First-principles data

Mg2Li2NaF7 [I4/mmm] by r²SCAN → calculated E_gap 7.48 eV
YKCs2Cl6 [Fm-3m] by r²SCAN → volume 35.0 Å³/atom
SmI2Br [C2/m] by r2SCAN+rVV10 → volume 42.6 Å³/atom
InTl3As2 [P-1], treated as non-magnetic by r2SCAN+rVV10 → volumetric mass density 8.42 g/cm^3, cohesive energy 2.74 eV/atom, D(EF) 0.035 per eV per atom
Mn2NbSb3 [P63/mcm] by r²SCAN → volumetric mass density 7.08 g/cm^3, E_compound − E_competing phases 77 meV atom⁻¹, cohesive energy 3.62 eV/atom, D(EF) 0.46 per eV per atom
Bi3IrRh2Zr3 [Cc] by r2SCAN+D4 → volume 21.9 Å³/atom
AgF2 [P41212] by a study of an altermagnet's splitting in HSE06 (with r2SCAN's k-mesh correction) → HSE06-calculated average altermagnetic (AM) splitting of opposite-spin bands 0.081 eV
HgTh3N [Pm-3m] by r²SCAN → calculated E_gap 0.00 eV
Zn(NH2)2 [I-42d] by GGA-PBE → formation energy -0.30 eV/atom; vs lab value: Zn(NH2)2 (I41/acd): formation enthalpy = -38.8 kcal/mol (298 K)
Sn2Ni2Gd [P4/nmm] by r²SCAN → formation energy -0.50 eV/atom
perovskite calcium manganite [Pnma] by r²SCAN → largest local moment 2.41 Bohr magnetons, volume magnetization μ0M 0.00 T, E(lowest non-FM order) − E(FM) -42 meV per magnetic atom; vs lab value: ordered moment = 2.75 μB (orthorhombic perovskite, for Mn)
hexagonal yttrium hydroxide by HSE → calculated Eg (direct) 5.56 eV
Al2InP3 [Cmc21] by HSE → volume 22.0 Å³/atom
Cu2Ni6Co9Y2 [P63/mmc] by r²SCAN → formation energy -0.11 eV/atom
tetragonal CuZr2 by r²SCAN → net magnetic moment μ 0.00 Bohr magnetons per atom
RuCa2H4 [I4/mmm] by r2SCANh → net magnetic moment μ 0.00 Bohr magnetons per atom